Calculations on P63mc 4H-SiC with 1.56% substitution of Si by Sn (7.6×10²⁰ cm⁻³) (periodic array of neutral dopants, site beside 4 C (hexagonal), at the undoped r2SCAN lattice, site symmetry 3m, no spin-orbit coupling) with HSE06 on r2SCAN geometries (remark: this method missed its lab check; another form is close in energy, and other methods may prefer it) yield a calculated dopant-induced band-gap change ΔEg between host-derived band edges of -0.004 eV.

With HSE06 on r2SCAN geometries, we obtain for InAs:B (F-43m, [B] = 1.1×10²¹ cm⁻³, 6.25% of the In sublattice) (periodic array of neutral dopants, at the undoped r2SCAN+rVV10 lattice, no spin-orbit coupling) (remark: this method missed its lab check) a calculated dopant-induced band-gap change ΔEg between host-derived band edges of -0.195 eV.

Calculations on Sb-substituted SiGe (F-43m, 0.926% Sb occupancy on the Ge site, 2.2×10²⁰ cm⁻³) (ordered alloy, periodic array of neutral dopants, at the undoped r2SCAN lattice, no spin-orbit coupling) with LAK on r2SCAN geometries (remark: the same calculation in HSE06 missed its lab check) yield a calculated dopant-induced band-gap change ΔEg between host-derived band edges of -0.010 eV.

With TASK on r2SCAN geometries, we obtain for crystalline InGaZnO4 (R3m) at a substitutional Sn doping level of 3.1×10²¹/cm³ (Ga-site fraction 25%) (crystal with Ga and Zn in separate layers, periodic array of neutral dopants, at the undoped r2SCAN lattice, no spin-orbit coupling) (remark: the same calculation in HSE06 missed its lab check) a calculated dopant-induced band-gap change ΔEg between host-derived band edges of -0.461 eV.

With HSE06 on r2SCAN geometries, we obtain for C2/m β-Ga2O3 with 2.78% Br-for-O substitution (1.6×10²¹ dopants per cm³) (periodic array of neutral dopants, site beside 3 Ga (1 of them tetrahedral), at the undoped r2SCAN lattice, no spin-orbit coupling) (remark: this method missed its lab check; forms that distort the whole host were lower) a calculated dopant-induced band-gap change ΔEg between host-derived band edges of -0.326 eV.

With LAK on r2SCAN geometries, we obtain for β-Ga2O3 (space group C2/m) doped with 9.5×10²⁰ cm⁻³ Cl substituting for 1.67% of the O (periodic array of neutral dopants, site beside 3 Ga (1 of them tetrahedral), at the undoped r2SCAN lattice, no spin-orbit coupling) (remark: the same calculation in HSE06 missed its lab check) a calculated dopant-induced band-gap change ΔEg between host-derived band edges of 0.012 eV.

Calculations on crystalline InGaZnO4 (R3m) at a substitutional Si doping level of 1.4×10²¹/cm³ (In-site fraction 11.1%) (crystal with Ga and Zn in separate layers, periodic array of neutral dopants, at the undoped r2SCAN lattice, no spin-orbit coupling) with TASK on r2SCAN geometries (remark: the same calculation in HSE06 missed its lab check) yield a calculated dopant-induced band-gap change ΔEg between host-derived band edges of -0.172 eV.

With TASK on r2SCAN geometries, we obtain for the Ia-3 phase of In2O3 in which tin substitutes for 6.25% of the indium atoms (1.9×10²¹ dopants per cm³) (periodic array of neutral dopants, site beside 6 O, at the undoped r2SCAN lattice, site symmetry -3, no spin-orbit coupling) (remark: the same calculation in HSE06 missed its lab check; another form is close in energy, and other methods may prefer it) a calculated dopant-induced band-gap change ΔEg between host-derived band edges of -0.149 eV.

With r2SCAN, we obtain for SnO2 (P42/mnm) with As on 6.25% of the Sn sites (1.7×10²¹ cm⁻³) (periodic array of neutral dopants, at the undoped r2SCAN lattice, no spin-orbit coupling) (remark: the same calculation in HSE06 missed its lab check) a calculated dopant-induced band-gap change ΔEg between host-derived band edges of -0.502 eV.

With LAK on r2SCAN geometries, we obtain for 4H-SiC (P63mc) doped with tin to 3.0×10²¹ cm⁻³ (6.25% of the silicon sites) (periodic array of neutral dopants, site beside 4 C (hexagonal), at the undoped r2SCAN lattice, site symmetry 3m, no spin-orbit coupling) (remark: the same calculation in HSE06 missed its lab check; another form is close in energy, and other methods may prefer it; other states lie between the host-like edges) a calculated dopant-induced band-gap change ΔEg between host-derived band edges of -0.113 eV.

Calculations on zinc-blende SiC (3C, F-43m) with 6.25% Ga substitution on the Si sublattice (3.0×10²¹ dopants/cm³) (periodic array of neutral dopants, at the undoped r2SCAN lattice, no spin-orbit coupling) with LAK on r2SCAN geometries (remark: the same calculation in HSE06 missed its lab check) yield a calculated dopant-induced band-gap change ΔEg between host-derived band edges of -0.018 eV.

With TASK on r2SCAN geometries, we obtain for the Ia-3 phase of In2O3 in which titanium substitutes for 6.25% of the indium atoms (1.9×10²¹ dopants per cm³) (periodic array of neutral dopants, site beside 6 O, at the undoped r2SCAN lattice, site symmetry 2, no spin-orbit coupling) (remark: the same calculation in HSE06 missed its lab check; another form is close in energy, and other methods may prefer it; dopant states pin the Fermi level, so the carrier count is an estimate) a calculated dopant-induced band-gap change ΔEg between host-derived band edges of 0.095 eV.